Relaxed structures from a DFT study of interstitial V at the perfect screw dislocation in Si (Fd-3m)

They can include metastable forms and reference structures, such as a clean host or a free molecule. Learned potentials proposed many of the starting structures, and made any amorphous part.

The defect in the dipole's cell (Si576V, charge +2, net moment 3 μB), relaxed in r2SCAN:
577
Lattice="20.3435 -18.8596 1.9249 19.8426 18.8596 -1.9245 0 0 15.3992" pbc="T T T"
Si 28.892 9.818 -0.955
Si 13.284 8.966 -0.689
Si 26.659 9.079 -0.726
Si 13.277 6.611 -0.625
Si 15.503 9.772 -0.551
Si 24.411 13.012 -0.572
Si 17.759 5.877 -0.459
Si 24.435 5.955 -0.536
Si 19.971 9.041 -0.491
Si 22.191 9.848 -0.535
Si 15.505 12.129 -0.519
Si 22.188 12.206 -0.482
Si 19.977 6.685 -0.45
Si 17.722 12.933 -0.443
Si 17.788 3.524 -0.318
Si 17.703 15.287 -0.312
Si 19.913 16.104 -0.29
Si 13.566 -0.453 0.049
Si 15.731 0.364 -0.029
Si 39.063 0.384 0.011
Si 19.852 18.455 -0.043
Si 5.596 0.441 0.082
Si 28.786 0.532 0.239
Si 24.638 -3.511 0.388
Si 13.502 -2.811 0.36
Si 5.487 2.786 0.359
Si 34.548 3.476 0.384
Si 26.858 -2.704 0.526
Si 32.337 2.642 0.484
Si 11.317 -3.7 0.645
Si 7.718 3.509 0.609
Si 11.307 -6.02 0.719
Si 7.71 5.884 0.704
Si 29.145 -6.67 0.839
Si 30.016 6.666 0.845
Si 30.018 9.03 0.924
Si 9.055 -6.682 1.046
Si 9.926 9.016 0.971
Si 9.925 6.652 1.051
Si 31.359 -5.903 1.187
Si 27.758 6.01 1.189
Si 12.161 9.76 1.192
Si 25.544 9.857 1.242
Si 31.355 -3.528 1.279
Si 27.742 3.68 1.263
Si 14.406 5.846 1.347
Si 25.545 12.221 1.303
Si 6.763 -2.663 1.38
Si 12.201 2.679 1.35
Si 25.486 2.821 1.441
Si 16.628 6.647 1.44
Si 23.313 6.715 1.401
Si 16.624 9.003 1.391
Si 23.317 9.074 1.373
Si 18.843 9.808 1.433
Si 14.381 12.911 1.394
Si 4.545 -3.485 1.502
Si 33.586 -2.806 1.532
Si 14.422 3.488 1.493
Si 21.098 5.906 1.484
Si 18.838 12.163 1.476
Si 21.055 12.968 1.466
Si 10.284 -0.548 1.603
Si 18.911 2.734 1.642
Si 21.123 3.551 1.621
Si 21.029 15.322 1.607
Si 33.475 -0.463 1.811
Si 25.472 0.365 1.786
Si 23.296 -0.401 1.915
Si 2.198 0.416 1.908
Si 12.402 0.355 1.883
Si 18.98 0.383 1.901
Si 35.701 0.357 1.912
Si 16.773 -0.434 1.954
Si 6.676 -0.338 2.029
Si 19.161 -16.124 2.181
Si 21.372 -15.307 2.203
Si 21.265 -3.55 2.207
Si 16.828 -2.787 2.186
Si 23.478 -2.741 2.248
Si 21.349 -12.952 2.333
Si 19.084 -6.704 2.338
Si 21.303 -5.903 2.348
Si 14.615 -3.591 2.291
Si 35.662 2.7 2.265
Si 4.362 3.574 2.285
Si 16.888 -12.219 2.372
Si 23.567 -12.15 2.409
Si 16.876 -9.862 2.423
Si 23.565 -9.791 2.441
Si 19.098 -9.06 2.381
Si 14.63 -5.946 2.42
Si 14.664 -13.022 2.461
Si 25.788 -6.63 2.512
Si 10.153 -2.771 2.512
Si 31.237 3.5 2.539
Si 12.413 -9.093 2.623
Si 25.785 -8.987 2.579
Si 12.414 -6.742 2.631
Si 28.043 -3.494 2.575
Si 28.024 -5.867 2.703
Si 28.828 0.539 2.741
Si 8.812 2.869 2.656
Si 31.158 5.866 2.699
Si 8.71 0.563 2.932
Si 28.895 9.836 2.903
Si 7.935 -5.863 3.037
Si 11.058 5.85 3.044
Si 32.51 -6.749 3.108
Si 29.009 2.892 3.105
Si 26.663 9.093 3.149
Si 7.946 -3.494 3.156
Si 30.248 -2.771 3.224
Si 11.06 3.484 3.184
Si 13.281 6.636 3.231
Si 26.662 6.737 3.161
Si 13.277 8.998 3.167
Si 24.447 5.951 3.318
Si 15.503 9.781 3.299
Si 22.188 9.841 3.313
Si 15.498 12.137 3.331
Si 24.408 13.002 3.267
Si 34.716 -3.593 3.448
V 26.684 2.035 3.417
Si 17.751 5.87 3.388
Si 19.969 6.681 3.397
Si 19.968 9.037 3.355
Si 22.187 12.199 3.364
Si 17.716 12.94 3.409
Si 3.395 -2.718 3.484
Si 15.559 2.698 3.474
Si 17.774 3.514 3.526
Si 24.425 3.596 3.457
Si 17.695 15.296 3.542
Si 36.927 -2.787 3.552
Si 22.228 2.753 3.575
Si 19.905 16.107 3.565
Si 26.778 -0.449 3.66
Si 3.241 -0.378 3.823
Si 36.876 -0.434 3.784
Si 15.601 0.356 3.829
Si 22.272 0.408 3.831
Si 39.083 0.384 3.836
Si 19.832 18.457 3.831
Si 13.376 -0.459 3.931
Si 20.083 -0.41 3.857
Si 5.406 0.437 3.9
Si 32.487 0.35 3.856
Si 22.496 -16.094 4.102
Si 18.036 -15.346 4.139
Si 17.945 -3.573 4.126
Si 20.156 -2.76 4.104
Si 24.62 -3.495 4.241
Si 13.488 -2.803 4.209
Si 30.364 -0.553 4.157
Si 5.473 2.795 4.211
Si 18.009 -12.989 4.277
Si 24.688 -12.932 4.336
Si 20.23 -12.182 4.268
Si 20.22 -9.824 4.309
Si 15.753 -6.727 4.333
Si 22.434 -6.662 4.299
Si 17.971 -5.927 4.257
Si 34.528 3.489 4.252
Si 13.551 -12.238 4.434
Si 15.76 -9.084 4.365
Si 22.444 -9.021 4.351
Si 24.659 -5.86 4.395
Si 26.863 -2.736 4.398
Si 32.308 2.671 4.407
Si 26.91 -12.151 4.507
Si 13.54 -9.884 4.502
Si 26.911 -9.796 4.52
Si 11.257 -3.523 4.459
Si 7.657 3.686 4.496
Si 11.267 -5.898 4.555
Si 7.669 6.004 4.57
Si 29.149 -6.688 4.692
Si 30.031 6.668 4.696
Si 29.14 -9.047 4.766
Si 9.93 9.025 4.823
Si 30.024 9.03 4.768
Si 9.051 -6.66 4.904
Si 9.921 6.667 4.896
Si 31.4 -6.022 5.017
Si 27.809 5.925 5.038
Si 31.418 -3.701 5.092
Si 12.158 9.777 5.068
Si 25.529 9.88 5.093
Si 6.772 -2.694 5.2
Si 12.211 2.649 5.228
Si 27.864 3.559 5.193
Si 14.406 5.833 5.194
Si 16.625 9.001 5.238
Si 23.312 9.071 5.221
Si 25.531 12.233 5.157
Si 4.551 -3.501 5.34
Si 14.43 3.471 5.346
Si 21.09 5.911 5.33
Si 16.627 6.642 5.29
Si 23.308 6.711 5.251
Si 18.846 9.807 5.281
Si 18.843 12.164 5.322
Si 14.383 12.912 5.253
Si 21.062 12.972 5.313
Si 33.602 -2.814 5.379
Si 8.69 0.533 5.453
Si 18.896 2.734 5.485
Si 25.555 2.833 5.465
Si 21.104 3.558 5.467
Si 21.04 15.329 5.451
Si 25.678 0.443 5.642
Si 33.66 -0.456 5.689
Si 6.571 -0.37 5.734
Si 23.45 -0.372 5.749
Si 18.959 0.383 5.73
Si 16.77 -0.436 5.758
Si 2.196 0.414 5.807
Si 35.827 0.361 5.765
Si 12.299 0.325 5.877
Si 19.168 -16.127 6.026
Si 21.379 -15.316 6.048
Si 16.821 -2.786 6.027
Si 14.611 -3.594 6.135
Si 21.284 -3.529 6.063
Si 23.505 -2.716 6.118
Si 35.679 2.7 6.109
Si 4.358 3.573 6.141
Si 21.354 -12.96 6.181
Si 16.887 -12.212 6.226
Si 19.101 -9.051 6.234
Si 19.092 -6.694 6.192
Si 21.313 -5.887 6.202
Si 14.664 -13.014 6.327
Si 23.573 -12.158 6.259
Si 16.879 -9.855 6.277
Si 23.564 -9.802 6.29
Si 14.632 -5.948 6.261
Si 12.413 -9.084 6.446
Si 25.791 -9.021 6.422
Si 12.408 -6.727 6.433
Si 25.784 -6.659 6.36
Si 28.027 -3.527 6.438
Si 8.821 2.755 6.362
Si 31.131 3.491 6.446
Si 10.163 -2.881 6.505
Si 28.013 -5.89 6.552
Si 31.14 5.859 6.563
Si 30.364 -0.582 6.679
Si 28.894 9.823 6.749
Si 10.265 -0.576 6.782
Si 7.918 -5.858 6.896
Si 30.27 -2.89 6.938
Si 11.041 5.847 6.887
Si 32.504 -6.727 7.006
Si 7.916 -3.493 7.035
Si 11.028 3.479 7.005
Si 26.655 6.739 6.972
Si 13.283 8.967 7.01
Si 26.658 9.087 6.971
Si 28.937 2.754 7.127
Si 13.277 6.611 7.074
Si 15.503 9.772 7.148
Si 24.411 13.012 7.128
Si 17.759 5.878 7.239
Si 24.436 5.954 7.168
Si 19.971 9.042 7.208
Si 22.192 9.846 7.164
Si 15.505 12.129 7.181
Si 22.189 12.205 7.215
Si 34.712 -3.595 7.305
Si 3.414 -2.719 7.326
Si 15.575 2.706 7.333
Si 19.976 6.686 7.25
Si 17.722 12.933 7.256
Si 36.921 -2.784 7.413
Si 22.212 2.76 7.405
Si 17.785 3.525 7.381
Si 24.411 3.605 7.363
Si 17.703 15.287 7.387
Si 19.913 16.104 7.409
Si 32.402 0.324 7.565
Si 22.281 0.41 7.635
Si 13.566 -0.451 7.749
Si 3.372 -0.376 7.68
Si 20.073 -0.407 7.681
Si 26.683 -0.372 7.688
Si 36.871 -0.435 7.681
Si 15.73 0.365 7.672
Si 39.061 0.385 7.708
Si 19.851 18.455 7.655
Si 5.596 0.441 7.781
Si 22.49 -16.093 7.963
Si 18.046 -15.339 7.984
Si 17.938 -3.567 7.972
Si 20.149 -2.756 7.951
Si 28.794 0.527 8.007
Si 18.015 -12.986 8.125
Si 20.233 -12.181 8.113
Si 22.436 -6.665 8.149
Si 17.965 -5.922 8.106
Si 24.643 -3.508 8.097
Si 13.502 -2.81 8.06
Si 5.487 2.785 8.059
Si 34.533 3.473 8.09
Si 24.689 -12.932 8.196
Si 20.223 -9.825 8.157
Si 15.754 -9.081 8.216
Si 22.444 -9.022 8.199
Si 15.745 -6.724 8.184
Si 24.659 -5.867 8.243
Si 26.862 -2.699 8.243
Si 32.316 2.647 8.217
Si 13.531 -12.226 8.29
Si 11.318 -3.699 8.344
Si 7.718 3.509 8.309
Si 26.904 -12.131 8.406
Si 13.526 -9.862 8.351
Si 26.908 -9.781 8.398
Si 11.308 -6.018 8.419
Si 7.71 5.883 8.404
Si 29.149 -6.68 8.545
Si 29.145 -9.043 8.621
Si 30.02 6.679 8.552
Si 30.025 9.037 8.624
Si 9.056 -6.678 8.746
Si 9.927 9.013 8.673
Si 9.925 6.65 8.752
Si 31.362 -5.907 8.886
Si 27.769 6.015 8.88
Si 12.161 9.758 8.892
Si 25.545 9.856 8.944
Si 31.362 -3.533 8.985
Si 12.201 2.68 9.05
Si 27.754 3.698 8.971
Si 14.406 5.847 9.046
Si 25.546 12.22 9.003
Si 6.763 -2.662 9.08
Si 16.629 6.647 9.139
Si 23.314 6.718 9.108
Si 16.624 9.003 9.09
Si 23.317 9.074 9.073
Si 18.844 9.808 9.132
Si 14.382 12.91 9.094
Si 4.545 -3.484 9.202
Si 33.59 -2.806 9.232
Si 25.578 2.788 9.243
Si 14.421 3.489 9.193
Si 21.098 5.907 9.182
Si 18.838 12.163 9.176
Si 21.056 12.967 9.165
Si 10.284 -0.547 9.303
Si 18.907 2.734 9.338
Si 21.116 3.552 9.323
Si 21.03 15.321 9.306
Si 33.482 -0.462 9.51
Si 25.493 0.428 9.517
Si 23.33 -0.388 9.613
Si 2.198 0.415 9.607
Si 12.403 0.356 9.583
Si 18.984 0.385 9.602
Si 35.704 0.359 9.61
Si 16.777 -0.432 9.653
Si 6.676 -0.338 9.729
Si 19.159 -16.124 9.881
Si 21.37 -15.307 9.902
Si 21.273 -3.545 9.908
Si 16.829 -2.785 9.886
Si 21.348 -12.953 10.033
Si 19.086 -6.703 10.038
Si 21.304 -5.898 10.049
Si 14.617 -3.588 9.99
Si 23.483 -2.729 9.954
Si 35.66 2.701 9.965
Si 4.362 3.574 9.985
Si 16.885 -12.22 10.073
Si 23.566 -12.15 10.108
Si 16.876 -9.862 10.124
Si 23.565 -9.792 10.14
Si 19.098 -9.059 10.081
Si 14.633 -5.943 10.12
Si 14.662 -13.024 10.165
Si 25.79 -6.631 10.214
Si 10.154 -2.771 10.212
Si 12.417 -9.086 10.324
Si 25.784 -8.987 10.278
Si 12.417 -6.738 10.331
Si 28.045 -3.501 10.285
Si 31.16 3.485 10.26
Si 28.026 -5.869 10.402
Si 8.813 2.869 10.356
Si 31.157 5.85 10.398
Si 28.803 0.56 10.519
Si 8.71 0.563 10.632
Si 28.894 9.835 10.603
Si 7.935 -5.862 10.738
Si 11.058 5.85 10.745
Si 32.511 -6.751 10.81
Si 28.917 2.865 10.799
Si 26.664 9.082 10.848
Si 7.946 -3.494 10.856
Si 30.251 -2.778 10.926
Si 11.061 3.484 10.885
Si 13.282 6.636 10.932
Si 26.66 6.726 10.86
Si 13.277 8.998 10.868
Si 24.44 5.939 11.023
Si 15.503 9.78 11
Si 22.188 9.842 11.013
Si 15.498 12.136 11.032
Si 24.409 12.999 10.968
Si 34.718 -3.595 11.149
Si 24.442 3.585 11.146
Si 17.752 5.87 11.087
Si 19.97 6.68 11.096
Si 19.968 9.036 11.055
Si 22.187 12.199 11.064
Si 17.717 12.94 11.109
Si 3.395 -2.719 11.184
Si 15.558 2.698 11.173
Si 17.773 3.514 11.225
Si 17.695 15.295 11.242
Si 36.928 -2.787 11.253
Si 22.238 2.764 11.262
Si 19.906 16.106 11.265
Si 26.767 -0.354 11.389
Si 3.241 -0.378 11.522
Si 36.879 -0.435 11.483
Si 15.603 0.356 11.528
Si 22.283 0.414 11.524
Si 39.085 0.383 11.535
Si 19.833 18.456 11.531
Si 13.377 -0.459 11.63
Si 20.094 -0.407 11.554
Si 5.406 0.436 11.6
Si 32.504 0.354 11.555
Si 22.496 -16.095 11.8
Si 18.034 -15.346 11.839
Si 17.947 -3.572 11.825
Si 20.158 -2.758 11.802
Si 30.388 -0.555 11.829
Si 24.634 -3.494 11.938
Si 13.489 -2.802 11.908
Si 5.473 2.795 11.911
Si 18.008 -12.99 11.977
Si 24.688 -12.932 12.035
Si 20.229 -12.182 11.967
Si 20.22 -9.825 12.008
Si 15.754 -6.727 12.032
Si 22.436 -6.663 11.998
Si 17.972 -5.926 11.957
Si 34.525 3.488 11.952
Si 13.544 -12.24 12.135
Si 15.759 -9.083 12.065
Si 22.443 -9.021 12.05
Si 24.658 -5.855 12.093
Si 26.853 -2.674 12.057
Si 32.304 2.676 12.09
Si 26.91 -12.151 12.207
Si 13.541 -9.887 12.202
Si 26.91 -9.796 12.219
Si 11.257 -3.524 12.158
Si 7.658 3.686 12.195
Si 11.267 -5.898 12.255
Si 7.669 6.005 12.27
Si 29.149 -6.688 12.392
Si 30.023 6.659 12.388
Si 29.139 -9.046 12.466
Si 9.929 9.027 12.523
Si 30.022 9.021 12.465
Si 9.051 -6.662 12.604
Si 9.921 6.668 12.597
Si 31.401 -6.026 12.719
Si 27.808 5.895 12.735
Si 31.417 -3.707 12.793
Si 27.813 3.525 12.836
Si 12.158 9.777 12.77
Si 25.531 9.873 12.792
Si 6.773 -2.695 12.9
Si 12.213 2.649 12.928
Si 14.407 5.833 12.895
Si 23.305 6.717 12.945
Si 16.625 9 12.939
Si 23.312 9.074 12.924
Si 25.532 12.228 12.858
Si 4.552 -3.503 13.04
Si 25.589 2.778 13.05
Si 14.432 3.471 13.047
Si 21.09 5.91 13.03
Si 16.628 6.641 12.99
Si 18.847 9.805 12.981
Si 18.843 12.163 13.022
Si 14.383 12.912 12.954
Si 21.062 12.972 13.013
Si 33.601 -2.817 13.078
Si 8.69 0.533 13.152
Si 18.896 2.734 13.182
Si 21.102 3.555 13.155
Si 21.04 15.329 13.151
Si 25.674 0.436 13.323
Si 33.673 -0.459 13.384
Si 6.571 -0.371 13.433
Si 23.453 -0.383 13.45
Si 18.962 0.383 13.426
Si 16.773 -0.437 13.456
Si 2.196 0.414 13.507
Si 35.836 0.359 13.467
Si 12.299 0.324 13.577
Si 19.17 -16.127 13.724
Si 21.381 -15.316 13.747
Si 16.821 -2.786 13.725
Si 14.611 -3.594 13.834
Si 21.282 -3.536 13.76
Si 23.499 -2.723 13.807
Si 35.687 2.7 13.801
Si 4.359 3.573 13.841
Si 21.355 -12.96 13.88
Si 16.886 -12.213 13.926
Si 19.1 -9.053 13.933
Si 19.09 -6.697 13.891
Si 21.31 -5.891 13.899
Si 14.664 -13.015 14.024
Si 23.574 -12.157 13.958
Si 16.878 -9.856 13.976
Si 23.565 -9.801 13.989
Si 14.631 -5.949 13.961
Si 12.41 -9.087 14.144
Si 25.791 -9.019 14.121
Si 12.408 -6.73 14.132
Si 25.785 -6.656 14.055
Si 28.013 -3.508 14.099
Si 8.822 2.755 14.062
Si 31.127 3.488 14.134
Si 28.01 -5.874 14.244
Si 10.163 -2.882 14.205
Si 30.377 -0.587 14.342
Si 31.139 5.855 14.253
Si 10.265 -0.576 14.482
Si 7.918 -5.86 14.596
Si 30.259 -2.89 14.631
Si 11.041 5.847 14.586
Si 32.504 -6.728 14.707
Si 7.916 -3.495 14.735
Si 11.029 3.479 14.705
Si 26.658 6.725 14.662
Si 28.915 2.756 14.782
Si 24.402 3.597 14.916
Si 34.712 -3.595 15.004
Si 3.415 -2.72 15.026
Si 15.578 2.706 15.035
Si 36.921 -2.785 15.114
Si 22.208 2.757 15.099
Si 32.405 0.315 15.258
Si 22.275 0.406 15.321
Si 3.372 -0.376 15.38
Si 20.068 -0.41 15.381
Si 26.675 -0.384 15.354
Si 36.874 -0.436 15.383
Si 20.148 -2.76 15.647
Si 22.491 -16.093 15.662
Si 18.051 -15.339 15.682
Si 17.936 -3.568 15.672
Si 18.017 -12.985 15.823
Si 20.235 -12.181 15.812
Si 22.435 -6.667 15.847
Si 17.964 -5.924 15.805
Si 24.69 -12.931 15.895
Si 20.223 -9.826 15.856
Si 15.753 -9.083 15.915
Si 22.444 -9.023 15.898
Si 15.744 -6.726 15.883
Si 24.658 -5.869 15.94
Si 13.53 -12.228 15.987
Si 13.524 -9.864 16.049
Si 26.905 -12.13 16.105
Si 26.908 -9.779 16.096
Si 29.143 -9.035 16.32
